IrO2Pd [#166]
functional: HSE06
calculated band gap Eg: 0.00 eV

Cd4PbS4Se [R3m], on the lattice of Cd4HgS4Se
functional: r2SCAN0+SOC
calculated band gap Eg: 2.74 eV